DFT results

crystal & case & functional & remark & metal polar displacement (armchair, s = 0.34 Å) [angstrom] & metal polar displacement (armchair, s = 0.7 Å) [angstrom] & metal polar displacement (armchair, s = 1.15 Å) [angstrom] & metal polar displacement (armchair, s = 1.57 Å) [angstrom] & metal polar displacement (armchair, s = 2.01 Å) [angstrom] & metal polar displacement (armchair, s = 2.35 Å) [angstrom] \\
\hline
Janus monolayer Si$_{2}$STe of SnS type with Si–S in the top sublayer and Si–Te in the bottom sublayer & single-domain polarization reversal in a frozen cell, reaction coordinate s = path length in all-atom coordinates & r2SCAN+rVV10 & not checked against measurements & 0.42 & 0.17 & 0.14 & 0.10 & 0.07 & 0.09 \\